Simulation summary

Calculations on a C atom (bonded to H, O and 2 C) of intact adsorbed iPrOH on bare Si(100) in the p(2×2) buckled-dimer reconstruction (θ = 0.85 nm⁻²) with HSE06 ΔSCF on r2SCAN+rVV10 geometries (remark: less sure, as electrons probably drifted into a level that the hole pulls down) yield a C 1s core-level binding energy (CLBE, from the surface's pre-adsorption vacuum level, aligned to one measured peak) of 292.52 eV.